Task: estimate the PBEsol result for Ni in place of an interfacial Al atom in the Al<sub>3</sub>Sc(111)/Ti(0001) coincidence cell (one solute atom per 0.87 nm², matched at 1:4 surface cells, rotated by 0°, Ti strained by -1.6% and -1.6%) (remark: not checked against measurements; an idealized interface, with no sites tried inside the Ti).
Answer: E<sub>seg</sub>,min (from a substitutional site in bulk Al<sub>3</sub>Sc, negative if bound) 0.32 eV

Task: estimate the r2SCAN result for substitutional W on Sc sites at the Al<sub>3</sub>Sc(111)/TaN(0001) interface (WC-type TaN, N-terminated) (one solute atom per 0.87 nm², matched at 1:4 surface cells, rotated by 0°, TaN strained by -1.6% and -1.6%) (remark: not checked against measurements; an idealized interface, with no sites tried inside the TaN).
Answer: E<sub>seg</sub>,min (from a substitutional site in bulk Al<sub>3</sub>Sc, negative if bound) -0.43 eV